| Crystal | System | Functional | Remark | Maximum displacement d_max of O from its ideal site [angstrom] |
|---|---|---|---|---|
| rutile TiO2 supercell (8 formula units) with 2 In and 1 W substituting for Ti atoms | lowest-energy configuration found, zero stress, space group Imm2 | r2SCAN+rVV10 | not checked against measurements | 0.20 |
| Ti-site-substituted CaTiO3 in the perovskite structure (4 Hf per 8 f.u.) | space group P1, single quasi-random configuration, relaxed stress-free cell | r2SCAN+rVV10 | not checked against measurements | 0.66 |
| Sr2TiO4:Ba (Ruddlesden-Popper structure, 1 Ba in place of Sr per 4 f.u.) | fully relaxed, space group P4mm | r2SCAN+rVV10 | not checked against measurements | 0.07 |
| (Ga, W) co-doped anatase TiO2 (2 Ga_Ti + 1 W_Ti in 16 f.u.) | lowest in energy of the arrangements tried, relaxed to σij = 0, P-4m2 space group | r2SCAN+rVV10 | not checked against measurements | 0.05 |